HSE06 predicts that Cs2PbGe (space group R3) has a calculated Eg (direct) of 1.49 eV.
HSE06 gives CrSiS3 (space group P-1) a calculated Eg (direct) of 1.96 eV.
HSE06 predicts that In16O17 (space group I-4m2) has a calculated Eg (direct) of 0.99 eV.
PBE0 predicts that HfTiO4 (space group I41/amd) has a calculated Eg (direct) of 6.13 eV, a calculated band gap including spin-orbit coupling of 6.13 eV, a calculated density of 6.64 g cm⁻³ and an energy relative to competing phases of 102 meV atom⁻¹. Experimentally, HfTiO4 (Pbcn) has a density of 7.21 g/cm³. Experimentally, HfTiO4 (orthorhombic, Pbcn) has an optical gap of 3.42 eV (film, annealed, indirect allowed transition, XPS Hf:Ti 0.38:0.62, optical absorption).
HSEsol gives MgGa2SiAs4 (space group I-42m) a calculated Eg (direct) of 1.57 eV, a calculated band gap including spin-orbit coupling of 1.49 eV, a calculated density of 4.50 g cm⁻³ and an energy relative to competing phases of 16 meV atom⁻¹.
r2SCANh gives Li2HfTiRh2GeSi (space group R3m) a calculated Eg (direct) of 2.09 eV, a calculated density of 8.18 g cm⁻³ and an energy relative to competing phases of -9 meV atom⁻¹.
r2SCAN predicts that Ba3Lu2Mg2Zn3O11 (space group F-43m) has a calculated Eg (direct) of 3.13 eV.
HSE06 gives BaPbV2O7 (space group P21) a calculated Eg (direct) of 4.13 eV.
HSE06 gives Cs3CuSnTe4 (space group P212121) a calculated Eg (direct) of 1.84 eV and a calculated band gap including spin-orbit coupling of 1.63 eV.
HSE06 gives Tl2HgS4 (space group P212121) a calculated Eg (direct) of 1.27 eV.
HSE06 gives KH (space group P63/mmc) a calculated Eg (direct) of 4.41 eV.
HSE06 predicts that Y4HgMo3O16 (space group P2/c) has a calculated Eg (direct) of 2.87 eV.
r2SCAN+rVV10 gives DySb2AsSe5S (space group P21/m) (remark: 4f levels left out) a calculated Eg (direct) of 0.50 eV.
HSE06 predicts that Be8GeSi2As2Se7 (space group Pmn21) has a calculated Eg (direct) of 1.55 eV.
HSE06 gives SrLaZrTaO4N2 (space group P21) a calculated Eg (direct) of 3.34 eV, a calculated band gap including spin-orbit coupling of 3.13 eV, a calculated density of 7.26 g cm⁻³ and an energy relative to competing phases of 43 meV atom⁻¹.
HSE06 predicts that Zr8Ta3SbO26 (space group P1) has a calculated Eg (direct) of 5.19 eV.